We ran r2SCAN+U+rVV10 on FeCs5O4 (space group P2_1/c) and found that its calculated band gap is 2.13 eV.